gas-phase ligand exchange between SiCl4 and Si2H6 to form SiHCl3 and SiH3SiH2Cl | PW6B95-D3(BJ)//ωB97X-D3(BJ) (remark: not checked against measurements) | 298 K activation enthalpy for the singlet channel measured from the separated-reactant asymptote: 167.3 kJ mol⁻¹
4H-SiC (space group P63mc), Ag on Si's site, on the hexagonal site of Si, net spin 2 μB at charge -1 and 1 μB at charge -2 | DD-r2SCAN (remark: the spin is unsure; such values missed their lab check) | 0 K emission peak width (FWHM) for capture of a CBM electron by the -1 charge state: 0.34 eV | full width at half maximum of the emission band at 0 K for hole capture at charge -2: 0.33 eV
Ag (metallic silver) (space group Fm-3m, #225), hop of a single Cr impurity into an adjacent Ag vacancy, d = 2.9 Å, Δ(x, y, z) = (0, 0.5, 0.5) in fractional coordinates | DFT (PBEsol) (remark: not checked against measurements) | migration barrier: 0.72 eV
thermal ALD of Ru on Ru(10-11) from RuO4, then N2H4, doses: 10 Pa for 2 s then 100 Pa for 10 s, with 5 s purges | a mean-field microkinetic model on RPBE//rev-vdW-DF2 (worse than guessing on published processes) (remark: this model missed its lab check; etching; that may be false, as this functional puts deposition too far uphill; etching may be this functional's error) | net areal density of Ru atoms added per cycle at 400 °C: -47 atoms/nm²
a-In–Ga–Zn–O with cation ratio In:Ga:Zn = 1:3:6, O vacancy holding one H (charge 0; as H on metal; the missing O was bonded to 1 Ga and 3 Zn; nearest metals Zn at 1.5 Å, Ga at 2.1 Å, Zn at 2.6 Å, Zn at 3.1 Å and Ga at 3.2 Å) | HSE06 on r2SCAN geometries (remark: not checked against measurements; a learned potential made the glass; this form is never the stable one in HSE06) | root-mean-square width of the entire electron spin resonance spectrum arising from indium, gallium and hydrogen hyperfine interactions: 67.5 mT | overall ESR hyperfine broadening from In, Ga and H nuclei (standard deviation σ, single dominant nucleus excluded): 42.0 mT | spin-density participation ratio normalised to a cell of about 150 atoms: 0.049
a-Si3N4 surface bearing 4.3 NH2 groups and 4.3 NH groups per nm², reaction Mo(CO)6 → MoC6O6(NH2)* (in which the surface's Si-N bond parts, with what it took from the surface in brackets) at a full inhibitor layer of 2,2,6,6-tetramethyl-3,5-heptanedione (enol) (bound by Hthd + NH2* → C11H19O2* + NH3; 1.7 per nm²), less one molecule per cell,, 1.16 nm² periodic slab model | ωB97M-V//r2SCAN+rVV10 (remark: not checked against measurements; its edge-sharing tetrahedra may be unusually reactive; one patch of a glass that a learned potential made; the reference layer relaxed to a lower form; the slab has a lower form) | transition-state energy referenced to the reactants at infinite separation: 1.10 eV | barrier height measured from the adsorbed state: 1.84 eV | ΔE_TS, inhibited minus uninhibited surface, each at its best site: -0.07 eV | reaction energy to the adsorbed products, relative to the separated reactants: -0.38 eV
an O vacancy near the interface of amorphous HfO2 on amorphous InGa3Zn2O8, 1.7 Å into the amorphous InGa3Zn2O8 from interface 2, at a site bonded to 2 Ga + 1 In + 1 Zn | HISS (remark: one site in one model; shallow levels aren't counted; a nearby site is lower; a lower state of another sort isn't counted; includes a wider rearrangement of the stack; a lower structure may be missing) | stable charge state at the VBM of amorphous InGa3Zn2O8: 2 e | stable charge state at the CBM of amorphous InGa3Zn2O8: 0.00 e
α-cristobalite SiO2(101) with 4.9 single Si-OH groups per nm², reaction O-SiMe2(NMe2)* + H → O-SiMe(NMe2)* + CH4 (ligand's removal by a hydrogen atom; following O-H* + SiMe2(NMe2)2 → O-SiMe2(NMe2)* + HNMe2; the grafted Si is bonded to one O of the surface), 1.63 nm² simulation cell | r2SCAN+rVV10 | ZPE(TS) − ZPE(adsorbed state): 0.06 eV | ΔZPE of the transition state relative to the separated reactants: 0.09 eV | ΔZPE_ads before reaction: 0.02 eV | zero-point correction to ΔE_rxn, from the separated reactants to the separated products: 0.20 eV
O vacancy in a sandwich of amorphous Al2O3 between TaN(001) electrodes, 3-fold Al-coordinated site in a-Al2O3, 7.1 Å from the electrode's outermost plane at interface 1, 8.0×10¹³ cm⁻² | DFT (r2SCAN) (remark: one site in one model) | defect charge state with E_F aligned to the electrode Fermi level: 0.00 e | closest Al-Al approach across the vacancy: 2.75 angstrom
CuBe (space group Pm-3m), (001) top surface, current along [100], single crystal with fully diffuse surfaces | r2SCAN + a Boltzmann size-effect model (remark: not checked against measurements; its bulk resistivity comes from a calculation that missed its lab check) | resistivity at 295 K for a film thickness of 5 nm: 8.89 uOhm cm | resistivity at 295 K for a film thickness of 10 nm: 6.54 uOhm cm | resistivity at 295 K for a film thickness of 20 nm: 5.22 uOhm cm
Rh (metallic rhodium) (space group Fm-3m, #225), lattice vacancy (V_Rh) | DFT (r2SCAN) | relaxation volume in a 108-site supercell: -4.9 Å³ | ΔS_f^vib (vibrational formation entropy): 2.2 k_B
isolated slab of 6 cation layers cleaved from bulk α-Al2O3 (corundum, R-3c) along the (11-20) plane, indexing cell 4.8 Å × 4.8 Å × 13.0 Å, HF uptake of 4 per 36 Å² per side | r2SCAN+rVV10 (remark: not checked against measurements) | E_surf (mean of both faces, relative to the crystal and free HF at 0 K): -1.3 J m⁻² | energy relative to bulk corundum (α phase, R-3c) and isolated HF at 0 K: -241.6 meV per cation | binding energy per adsorbed HF relative to the pristine film (negative for favorable binding): -2.130 eV
wurtzite Al0.67Sc0.33N doped with Si (18.8% of cation sites), charge-compensated by cation vacancies (6.25% of cation sites), fully relaxed, single Al20Sc16Si9N48 SQS | DFT (r2SCAN) (remark: the same calculation in r2SCAN+rVV10 missed its lab check) | ε_∞,⊥: 5.05 | ion-clamped dielectric constant parallel to c: 5.21
low-density amorphous structure of InGaZnO4 at 5.53 grams per cubic centimetre, In atom (bonded to 5 O and 1 H; to 6 O without the defect; 2.20 Å from the defect) at an O vacancy holding two H (charge +2; as one H on metal and a hydroxyl; the missing O was bonded to 1 In and 2 Ga; nearest metals Ga at 1.7 Å, In at 2.2 Å, Ga at 2.5 Å, Zn at 3.0 Å and Ga at 3.5 Å) | HSE06 on r2SCAN geometries (remark: such values missed their lab check, which had only other elements; a learned potential made the glass) | ¹¹⁵In C_Q: -229 MHz
HfSiO4 (hafnium(IV) silicate) (space group I41/amd, #141), hafnium monovacancy (V_Hf), charge -3, spin 1/2, about Cs symmetry, nucleus: O with 1 Si at 1.61 Å and 2 Hf at 2.13 to 2.30 Å, 2.74 Å from the atom with the most spin, mean of 2 alike | r2SCAN on HSE06 geometries (remark: this charge is never the stable one; in a test radical the isotropic part was over 25% off the all-electron value) | ¹⁷O hyperfine coupling (A_xx + A_yy + A_zz)/3: -1.97 MHz | ¹⁷O anisotropic hfi parameter (A∥ − a)/2: -5.18 MHz
CHCHCHCHCH on Si-terminated hexagonal MoSi2(10-11) | r2SCAN+rVV10//rev-vdW-DF2 (remark: the same calculation in rev-vdW-DF2 missed its lab check) | formation energy relative to CH4(g) and H2(g): 5.36 eV
unsupported (111) nanosheet comprising 5 cationic layers of orthorhombic Pca21-HfO2, polar axis c, with 1 × (O²⁻ added on the positive face and O²⁻ taken off on the negative face) per 45 Å² cell | LDA on r2SCAN+rVV10 geometries (remark: not checked against measurements) | ΔE_bulk of the parent phase relative to the m-phase (P21/c): 48.6 meV per cation | vacuum level step across the film (positive-polarization side minus negative-polarization side): 0.78 eV
w-CoO(0001) with a bridging OH density of 5.7 × 10¹⁴ cm⁻² (Co native oxide model), tetrakis(ethylmethylamido)hafnium adsorbed, 1.40 nm² periodic slab model | transition-state theory on HSE06-D3(BJ)//r2SCAN+rVV10 (remark: not checked against measurements; includes a rearrangement of the surface) | Arrhenius E_a for molecular desorption at 250 °C: 2.14 eV | log10 k_des (k_des in s⁻¹) for desorption of the intact molecule at 150 °C: -1.6 | log10 k_des (k_des in s⁻¹) for desorption of the intact molecule at 250 °C: 3.3 | log10 k_des (k_des in s⁻¹) for desorption of the intact molecule at 350 °C: 6.6 | log10 k_des (k_des in s⁻¹) for desorption of the intact molecule at 450 °C: 9.0
short-circuited Co(0001)/wurtzite Al0.75Sc0.25N(0001)/Co(0001) capacitor, abrupt-interface single-domain model, film of 8 cation layers, zigzag-chain ordering of the minority cation, hcp Co coherently strained to the film | PBEsol with a finer k-mesh on r2SCAN+rVV10 geometries (remark: the same calculation in HSE06 missed its lab check; an electrode reconstructed) | n-type Schottky barrier with polarisation pointing away from the interface: 1.69 eV | n-type Schottky barrier with polarisation pointing towards the interface: 1.97 eV | p-type SBH (polarization away from the interface): 1.91 eV | hole SBH at the interface on the head side of the polarization vector: 1.64 eV
NaCl-type GaN with 4.17% Zn and 2.08% Ta substitution on the cation sublattice, fully relaxed, single Ga45Zn2TaN48 SQS | DFT (r2SCAN) (remark: not checked against measurements) | a lattice parameter: 4.231 angstrom
β-Ga2O3 (space group C2/m), Mo on Ga's site, in its lowest form at each charge | DFT (r2SCAN) (remark: not checked against measurements) | defect relaxation volume in charge state +1 at E_F = E_VBM: 4.9 Å³ | V_rel (q = +1, E_F = CBM): 12.1 Å³
Cu at the Σ13 (431)[-111] symmetric tilt grain boundary in bcc Mo, substituting for Mo, 0.99 solute atoms per nm² | PBEsol + Landauer transport (remark: the same calculation in r2SCAN missed its lab check on pure metals' clean boundaries; may not be converged) | solute contribution to the specific grain boundary resistance: 0.059 fΩ m² | resistance-area product: 0.830 fΩ m² | 1 − T̄ (T̄ = mean electron transmission probability): 50.5 % | area-normalized Landauer conductance: 0.6082 ×10¹⁵ S/m²
Gd-doped polar orthorhombic HfO2 (Pca2₁) with Gd on 12.5% of cation sites and charge-compensating vacancies on 3.12% of O sites, mechanically free, single Hf28Gd4O62 SQS, monodomain, long axis as 1, polarization as 3, sign of P taken from the fluorite reference | DFT (r2SCAN) (remark: not checked against measurements) | C11: 329 GPa | C22: 376 GPa | C33: 381 GPa | C23: 130 GPa | C13: 109 GPa | C12: 139 GPa
C on O's site with added F near the interface of amorphous SiO2 on amorphous InGaZnO4 (model 2), 6.6 Å into the amorphous InGaZnO4 from interface 1 | HISS (remark: one site in one model; includes a wider rearrangement of the stack; an unsure charge correction; not checked against measurements) | ΔE_pass relative to F2 molecules, E_F at mid-gap of a-InGaZnO4 (negative = exothermic): -2.22 eV | passivation reaction energy at the midgap Fermi level of amorphous InGaZnO4, HF consumed and 1/2 H2 formed (negative if exothermic): 0.82 eV